DFT results

We ran r2SCAN on the (100) surface of HfNb4N5 [I4/m] (3.5 Å film) and found that its average nearest-neighbour interatomic distance is 2.070 angstrom, its z$_{max}$ − z$_{min}$ of the slab's atomic positions is 2.783 angstrom and its minimum atomic pair distance r$_{min}$ is 2.027 angstrom.

We ran LDA on Nb$_{3}$Ta$_{5}$Sc [Imm2, orthorhombic] and found that its mean density of states in a window of roughly ±0.4 eV centred on E$_{F}$ is 1.384 states/eV per atom.

We ran optB88-vdW on the (001) surface of SrGeN2 [P21/c] (13.1 Å film) and found that its EA is 1.95 eV.

When a (110)-oriented ZnAu$_{4}$Mg$_{3}$ surface [P4/mmm, tetragonal] (6.9 Å film) is calculated with HSE06, the electron work function is 4.23 eV.